vdW-DF-cx run on NaAuSe2 [P21/c, no. 14], (100) face, d_slab = 13.6 Å finished: ionization energy = 5.3 eV
DFT-PBEsol run on GaPbIO6 [P312, no. 149], (11-20) face, d_slab = 5.2 Å finished: ionization energy = 6.5 eV